Task: estimate the r²SCAN shifted to the HSE06 gap result for Cu₆SnO₈ [Fm3̄m].
Answer: refractive index in the long-wavelength limit 2.30, optical dielectric constant 5.29, refractive index at a wavelength of 589 nm 2.53, absorption threshold for vertical transitions at α = 1 μm⁻¹ 2.49 eV, theoretical absorption onset energy minus bandgap 0.00 eV and absorption threshold for vertical transitions at α = 10 μm⁻¹ 2.86 eV

Task: estimate the DFT-r2SCAN result for Sc₂Hf₃Al [Cmmm].
Answer: wavelength of the dip in R(λ) 420 nm and reflectance at the dip minimum 48 %

Task: estimate the DFT-r2SCAN result for ZrFeCoSn [F-43m].
Answer: magnitude of the Fe spin magnetic moment with spin-orbit coupling 1.89 μ_B and magnitude of the Co spin magnetic moment with spin-orbit coupling 1.38 μ_B

Task: estimate the DFT-r2SCAN result for Ca2Ag3Ge2 [C2/m].
Answer: 4d orbital population per Ag atom (occupied states) 9.8, centre of gravity of the occupied Ag 4d states with respect to the Fermi energy -5.07 eV, 4s orbital population per Ge atom (occupied states) 1.7, centre of gravity of the occupied Ge 4s states with respect to the Fermi energy -8.37 eV, 4p orbital population per Ge atom (occupied states) 3.6 and centre of gravity of the occupied Ge 4p states with respect to the Fermi energy -2.43 eV